Calculated properties

Ni₂HfRe₃O₁₂ in Cmmm, #65
functional: r2SCAN meta-GGA
atomic volume: 11 A^3/atom

Hf₅C₄N in Immm, #71, (010) surface plane
functional: the study of adsorption in HSE06 (starting from r²SCAN's structures)
hydrogen adsorption energy calculated with the HSE06 hybrid functional: -0.30 eV
ΔE_ads(OH) at the HSE06 level: -0.73 eV
difference in adsorption energy (H minus OH) at the HSE06 level: 0.43 eV

Cu₂TeI in R3m, #160
functional: rev-vdW-DF2
crystal density: 6.01 g/cm^3
energy relative to competing phases: 39 meV per atom
Fermi-level density of states: 0.49 per eV per atom

TaVO₄ in P2/c, #13, (011) surface plane
functional: r²SCAN+rVV10
surface energy: 1.5 J m⁻²

Fe2CrV3O12 in P-1, (01-1) surface, on: cation
functional: r²SCAN+U
E_ads(H₂O) on a metal or metalloid ion: -1.42 eV
E_ads(NH₃) on a metal or metalloid ion: -1.62 eV
cation-site adsorption energy of H₂O relative to that of NH₃: 0.20 eV

Ca2(CN2)F2 in P-3m1, (0001) surface
functional: band alignment in G0W0 (on r²SCAN's bands)
ionisation energy of the most stable surface (G₀W₀): 7.42 eV
E_vac − E_CBM (G0W0, most stable face): 0.62 eV

SrTh₁₃RuS₁₃ in P4/mmm, #123
functional: r2SCAN meta-GGA
formation energy from the elements: -1.9 eV/atom

InClF₂ in P3₂21, #154
functional: HSE06 hybrid DFT
computed lowest direct bandgap: 4.14 eV